Calculated properties

Within MS1, Ni_Zn in ZnIn7 (space group Fm-3m) (1 out of 4) is found to have a DOS within ~0.4 eV of EF of 0.497 states/eV per atom. Within hybrid DFT (HSE06), Ir_Cr (q = 0) (site 2 of 2) in CrIr2 (space group P-62m) (27-atom host supercell) is found to have a DOS within ~0.4 eV of EF of 0.683 states/eV per atom.